DFT results

(1 1 0) CoPt₃ surface in Pmmm, t_film = 4.4 Å / DFT (PBEsol) (remark: doubtful) / density of states within about 0.2 eV of the Fermi energy: 1.479 states/eV per atom / spin polarization around the Fermi energy: -31.13 %
V2CrS6 in C2/m, sheet, 1 layer / DFT-LDA / density of states within about 0.2 eV of the Fermi energy: 0.715 states/eV per atom / spin polarization around the Fermi energy: -5.99 % / largest local spin magnetic moment μ_spin: 1.939 Bohr magnetons
(1 0 1) NbMoN surface in P4/nmm, t_film = 11.4 Å / DFT (PBEsol) / density of states within about 0.2 eV of the Fermi energy: 0.521 states/eV per atom
(1 1 0) Y₂ZnIn surface in P4/mmm, t_film = 7.6 Å / r²SCAN+SOC / density of states within about 0.2 eV of the Fermi energy: 0.786 states/eV per atom
AuAg₂Sn in I4̄m2 / MS-PBEl / density of states within about 0.2 eV of the Fermi energy: 0.212 states/eV per atom / average vF: 10.47 10⁵ m/s
Ni5Cu in P-6m2, (11-20) surface, 6.1 Å film / r2SCAN meta-GGA / density of states within about 0.2 eV of the Fermi energy: 1.053 states/eV per atom / spin polarization around the Fermi energy: -76.52 % / largest local spin magnetic moment μ_spin: 0.907 Bohr magnetons
MnIr₂Al₃ in P4/mmm / mBEEF / density of states within about 0.2 eV of the Fermi energy: 0.312 states/eV per atom / spin polarization around the Fermi energy: -20.63 % / largest local spin magnetic moment μ_spin: 2.957 Bohr magnetons
(1 0 0) Ta₃Al₂ surface in P4/mbm, t_film = 10.4 Å / HISS+SOC / density of states within about 0.2 eV of the Fermi energy: 0.453 states/eV per atom